Calculated properties

* PtNb$_{2}$S$_{6}$ in C2/m, no. 12, (001) plane strained biaxially by +2.4%, remaining dimensions unchanged: r²SCAN+D3(BJ) mean distance to the nearest neighbour 2.405 Å, shortest distance from Nb to its first shell of neighbours 2.495 Å, longest distance from Nb to its first shell of neighbours 2.606 Å
* calcium selenide in R$\bar{3}$m, no. 166: HSE06+D3 density 2.567 g/cm³, mean distance to the nearest neighbour 2.819 Å, lattice constant a 4.865 Å, lattice constant c 22.54 Å, mean distance from the Ca site to its 4 nearest neighbours 2.844 Å; vs observed: CaSe (Fm-3m): density = 3.8 g/cm³
* naldrettite (Pd$_{2}$Sb): HSE density of states within about 0.4 eV of the Fermi level 0.214 states/eV per atom
* YbPd2Pt in P4/mmm: HSE (remark: without LO-TO splitting) highest zone-center phonon frequency 165 cm-1
* Nb$_{7}$Mo in P4/mmm, no. 123: r²SCAN+SOC density of states within about 0.2 eV of the Fermi level 1.263 states/eV per atom
* HfVS$_{2}$Se$_{2}$ in P$\bar{3}$m1, no. 164: r²SCAN+SOC density of states within about 0.2 eV of the Fermi level 0.296 states/eV per atom, largest spin moment on one atom 1.436 μB, largest orbital moment on one atom, in size 0.037 μB
* MoWB$_{4}$ in R$\bar{3}$m, no. 166, R$\bar{3}$m chemical order, 0% hetero-pairs: PET-OMat-S (machine-learned potential) volume 9.2 Å³/atom
* C6H2F4O2 in P21/c, at 1 GPa: mBEEF mean electron effective mass 0.62 m_e
* Ca$_{2}$ZrS$_{2}$Se$_{2}$ in I4/mmm, no. 139, at 3 GPa: r²SCAN lattice constant a 4.839 Å, lattice constant c 14.85 Å, density 3.757 g/cm³, mean distance to the nearest neighbour 2.587 Å, shortest distance from Ca to its first shell of neighbours 2.786 Å, longest distance from Ca to its first shell of neighbours 3.480 Å
* BaCu2O2 in I41/amd, +1.5% biaxial strain in the (110) plane: HSEsol theoretical band gap 2.74 eV
* CdMg3O4 in R-3m: SevenNet-0 (machine-learned potential) formation energy -2.27 eV/atom
* PbGeSi$_{3}$ in C2/m, no. 12: revTPSS density of states within about 0.2 eV of the Fermi level 0.056 states/eV per atom
* Pd$_{6}$NiBi in P4/mmm, no. 123: DFT-LDA bulk modulus 190 GPa
* KSe$_{3}$ in C2, no. 5: GGA-PBEsol formation energy -0.44 eV/atom
* WCo4Ga3 in P4/mmm: r²SCAN elastic constant C33 264.7 GPa, elastic constant C44 150.2 GPa, Poisson's ratio (Hill average) 0.304, longitudinal speed of sound in a polycrystal 5.749 km/s, transverse speed of sound in a polycrystal 3.052 km/s, elastic Debye temperature 446.1 K
* WCr3P6Sb2 in Cm: r²SCAN density 7.052 g/cm³, mean distance to the nearest neighbour 2.332 Å, lattice constant a 11.44 Å, lattice constant b 3.098 Å, lattice constant c 10.22 Å, β of the conventional cell 91.44 °
* manganese ditelluride in Cmce, no. 64: PBEsol+DMFT largest lasting moment of a d shell in the paramagnet 3.297 μB, largest instantaneous moment of a d shell 3.496 μB
* Co$_{4}$PtRh$_{3}$ in R3m, no. 160: GGA-PBEsol density 12.36 g/cm³, mean distance to the nearest neighbour 2.498 Å, lattice constant a 2.618 Å, lattice constant c 50.21 Å, mean distance from the Rh site to its 12 nearest neighbours 2.632 Å
* Na$_{4}$Y$_{2}$ScInSe$_{8}$ in C2/m, no. 12: r²SCAN mean electron effective mass 0.23 m_e
* YMnNiP$_{2}$ in I$\bar{4}$m2, no. 119: PBEsol+SOC theoretical band gap 0.00 eV
* PbHfS$_{3}$ in R3m, no. 160: PET-OMat-S (machine-learned potential) energy relative to the Pm-3m structure -112.2 meV/atom
* Fe$_{4}$S$_{5}$ in Cmcm, no. 63: GGA-PBEsol net magnetic moment 0.54 μB/atom
* Mo$_{3}$S$_{5}$Te in P3m1, no. 156: r²SCAN+rVV10 density 5.564 g/cm³, mean distance to the nearest neighbour 2.455 Å, lattice constant a 3.267 Å, lattice constant c 18.59 Å, mean distance from the Mo site to its first shell of neighbours 2.418 Å
* NiZrO3 in R-3: HSE (remark: doubtful: it includes the strain energy of another functional's geometry) formation energy -2.64 eV/atom
* CdHg$_{3}$Zn$_{4}$S$_{8}$ in P3m1, no. 156: HSE theoretical smallest direct gap 1.298 eV
* HfAu5 in Cmmm: PET-OMat-S (machine-learned potential) volume 18.4 Å³/atom
* Pb2AlBiO6 in Fm-3m: r²SCAN formation energy -1.60 eV/atom
* W$_{4}$S$_{3}$Se$_{5}$ in Pm, no. 6, (001) plane strained biaxially by +1.6%: GFN1-xTB (tight binding) mean electron effective mass 0.68 m_e
* YRuZn4 in F-43m: PET-OMAD-S (machine-learned potential) longitudinal speed of sound in a polycrystal 4.792 km/s, transverse speed of sound in a polycrystal 2.525 km/s, elastic Debye temperature 340.5 K
* PbMgSSe in P2/m, no. 10: GGA-PBEsol theoretical band gap 0.00 eV
* Zr$_{2}$CoNiPb$_{2}$ in P$\bar{4}$m2, no. 115: r²SCAN net magnetic moment 0.16 μB/atom
* Co$_{2}$Pt$_{2}$PdNi in P4mm, no. 99, (001) plane strained biaxially by +1.5%: DFT-LDA net magnetic moment 0.90 μB/atom